r²SCAN predicts that Ga4SnS7 [Pc] has an Eb (hydrogenic donor) of 49.1 meV, an effective donor Bohr radius aD of 11.1 Å and a static permittivity εs in the screened Coulomb potential of a point charge of 13.1.

HSE06 gives W2NdNaO8 [I-4, No. 82] (remark: 4f moments left out) a magnetization M of 0.00 μB per atom.

r²SCAN predicts that Pb2Fe3 [R-3m, No. 166] has a formation energy of the most stable exchange antisite pair of 1.46 eV.

RPBE gives the CuNbSi(112) surface [Pnma, No. 62] (slab: large) an Ead of O using RPBE of -1.742 eV.

r²SCAN gives SnHgCu2Se2S2 [C2, No. 5] a bulk modulus B0 of 65 GPa.

r²SCAN predicts that InCa3P3 [Pnma, No. 62] has a rigidity modulus of 33 GPa and a modulus of elasticity in tension of 82 GPa.

a search for hops corrected in HSE06 (with a learned potential, which alone relaxed some or all structures) predicts that Fe3CuSr4O12 [Im-3m, No. 229] (remark: here with no correction for the supercell's size) has a HSE06 migration energy for vacancy-mediated O diffusion along the most favorable pathway of 0.36 eV.

r2SCANh gives Sn7CrO16 [C2, No. 5] a calculated band gap of 1.98 eV.

r²SCAN gives MgSiSbP [I2_12_12_1, No. 24] a magnetization M of 0.00 μB per atom.

r²SCAN gives CoCa4O6 [R-3c, No. 167] (remark: the magnetic order is undecided) a maximum local moment m_max of 0.87 μB, a μ_0M_s of 0.09 T and an E(lowest non-FM order) − E(FM) of 0.0 meV per magnetic atom.

r2SCANh predicts that BaMg7Zn24O32 [P1] has a heat of formation of -1.95 eV atom⁻¹.

r²SCAN predicts that the (112) surface of SrPd2Zn2 [I4/mmm] has a WF of 3.60 eV.

RPBE predicts that LaPt4Zn6 [P-6m2] (remark: −1.38 eV on another face) has an OH adsorption energy (RPBE) of -0.81 eV.

r²SCAN gives Au3Sr2As [Fmmm, No. 69] a magnetization M of 0.00 μB per atom.

r²SCAN gives Zr6FeY17O36 [P1, No. 1] a magnetization M of 0.02 μB per atom.

RPBE gives the (10-10) surface of IrAl3 [P63/mmc] (remark: on (10−10), nearest to Al and Ir) a RPBE dissociative adsorption energy of H2O (adjacent fragments) of -1.20 eV.

PBEsol gives the HgTi2N(10-11) surface [P6_3/mmc, No. 194] an E_surf of 1.90 J/m².

learned potential, on a structure that it relaxed and DFT didn't predicts that the SnZr5Sb3(10-10) surface [P6_3/mcm, No. 193] has an E_ads of CO (MLIP energy and geometry, no DFT relaxation) of -2.46 eV.

r²SCAN gives WZnN2 [P6_3/mmc, No. 194] a rigidity modulus of 126 GPa and a modulus of elasticity in tension of 330 GPa.

r2SCAN+rVV10 predicts that the Mo3KTe3(11-20) surface [P6_3/m, No. 176] has a WF of 3.92 eV.

r²SCAN predicts that the (10-12) surface of Ba4Nb2O9 [P321] has an E_surf of 0.82 J/m².

r²SCAN gives ZnRh3Sm2 [R-3m, No. 166] a bulk modulus B0 of 134 GPa.

r2SCAN+U+rVV10 predicts that MnZnGeO4 [P4_322, No. 95] has a rigidity modulus of 73 GPa and a modulus of elasticity in tension of 193 GPa.

r²SCAN predicts that the skutterudite CoAs3(100) surface has a fluorine adsorption energy calculated with the r²SCAN functional of -0.112 eV.